a-Ta2O5 with a surface OH coverage of 4.7 per nm², full inhibitor layer of acetylacetone (enol) (bound by Hacac + OH* → C5H7O2* + H2O), A = 1.27 nm², θ = 3.1 molecules nm⁻² by r2SCAN+rVV10 (remark: this method missed its lab check on layers' densities and losses; one patch of a glass that a learned potential made; the slab has a lower form) -> mean ΔE_rxn per molecule -0.39 eV, reaction energy of re-inserting the least stable molecule into the layer 0.07 eV
SrTiO3 with an amorphous structure, reaction Ti-O + H2O → Ti-OH + H-O of one molecule with one Ti-O bond, one site chosen for a low-lying TS, bond length 1.76 Å, attacked Ti neighbors: 5 O, leaving O neighbors: 1 Ti + 2 Sr, angles to the bond: 96°, 141° by PBE0-D3(BJ) on r2SCAN+rVV10 geometries (remark: a learned potential made the glass) -> theoretical HOMO–LUMO gap at Γ of the initial molecule-free cell 5.50 eV, theoretical HOMO–LUMO gap of the reactant-complex cell at Γ 5.56 eV
gaseous CH2NMe2, name: dimethylaminomethyl radical by binary-encounter-Bethe (BEB) theory on Hartree-Fock orbitals with an ωB97M-V threshold (remark: not checked against measurements) -> total electron impact ionisation cross-section at 50 eV 9.83 Å², total electron impact ionisation cross-section at 70 eV 10.5 Å², total electron impact ionisation cross-section at 100 eV 10.2 Å², total electron impact ionisation cross-section at 200 eV 8.16 Å², total electron impact ionisation cross-section at 500 eV 4.79 Å², total electron impact ionisation cross-section at 1000 eV 2.90 Å²
ZnO (P63mc) with Lu on 2.78% of the Zn sites (1.2×10²¹ cm⁻³), periodic array of neutral dopants, at the undoped r2SCAN lattice, no spin-orbit coupling by TASK on r2SCAN geometries (remark: not checked against measurements) -> number of conduction electrons per impurity atom 1